| formula | symmetry | functional | remark | average volume per atom [Å³ per atom] |
|---|---|---|---|---|
| Zr3S2Te3Se | P1, #1 | rev-vdW-DF2 | - | 27.2 |
| BiSbGe2O7 | C2, #5 | SevenNet-l3i5 (machine-learned potential) | - | 15.1 |
| Mg3ZnAl | C2/m, #12 | PBEsol | - | 19.8 |
| MnFe2Ni2 | C2/m, #12 | PBEsol | doubtful | 10.3 |